{"formula": "Sc16W16PN47", "sg": "P1", "xc": "r²SCANh", "net magnetization [Bohr magnetons per atom]": 0.0}
{"formula": "monoclinic CsYI₄", "sg": "C2/c, no. 15", "xc": "hybrid DFT (HSE06)", "calculated band gap [eV]": 4.0}
{"formula": "melilite-type Sr₂MnSi₂O₇", "xc": "r²SCAN+U+rVV10", "bulk modulus [GPa]": 94}
{"formula": "orthorhombic LaRu₂B₂", "sg": "Fddd, no. 70", "xc": "DFT (r2SCAN)", "mass per unit volume [g/cc]": 7.96, "energy relative to the most stable decomposition products [meV atom⁻¹]": -64, "cohesive energy [eV per atom]": 6.37, "DOS at E_F [per eV per atom]": 0.38}